## thermal ALD process for NiSi with Ni(PF<sub>3</sub>)<sub>4</sub> as the first precursor and SiH<sub>3</sub>N(CH<sub>3</sub>)<sub>2</sub> as the second reactant on Ni- and Si-co-terminated NiSi(111), doses: 10 Pa for 2 s then 100 Pa for 10 s, with 5 s purges
a mean-field microkinetic model on optB88-vdW//rev-vdW-DF2 (worse than guessing on published processes) results
remark: this model missed its lab check; saturation is unsure, as dense layers rebuild the surface; no growth of NiSi, with solid SiC favoured; that may be false, as this functional puts deposition too far uphill
net Ni gain per ALD cycle at a substrate temperature of 200 °C: 0.00 atoms/nm²
net Si gain per ALD cycle at a substrate temperature of 200 °C: 0.00 atoms/nm²
net Ni gain per ALD cycle at a substrate temperature of 300 °C: 0.00 atoms/nm²
net Si gain per ALD cycle at a substrate temperature of 300 °C: 0.00 atoms/nm²
net Ni gain per ALD cycle at a substrate temperature of 400 °C: 0.00 atoms/nm²
net Si gain per ALD cycle at a substrate temperature of 400 °C: 0.00 atoms/nm²

## thermal ALD of Ni2Si on Ni-terminated δ-Ni2Si(100) (axes b < a < c) from NiCl2, then SiH2I2, doses: 10 Pa for 2 s then 100 Pa for 10 s, with 5 s purges
a mean-field microkinetic model on optB88-vdW//rev-vdW-DF2 (worse than guessing on published processes) results
remark: this model missed its lab check; growth from the precursor alone may be false; some by-products' volatility is assumed; saturation is unsure, as dense layers rebuild the surface; unlimited, CVD-like growth from an endless supply of gas, off the film's composition; the amount may depend on the film's assumed reach
net Ni gain per ALD cycle at a substrate temperature of 400 °C: 47 atoms/nm²
net Si gain per ALD cycle at a substrate temperature of 400 °C: 94 atoms/nm²